Crystal	System	Method	Mean Bader charge of Sc [e]	Mean Bader charge of Zr [e]	Mean Bader charge of O [e]
Sc-doped monoclinic ZrO2 (P21/c) with Sc on 6.25% of cation sites and charge-compensating vacancies on 1.56% of O sites	polar-phase (001) in-plane lattice, ε_∥ = +2%, this phase in its lowest-energy epitaxial orientation, single quasirandom Zr30Sc2O63 supercell	r2SCAN+rVV10	2.11	2.68	-1.34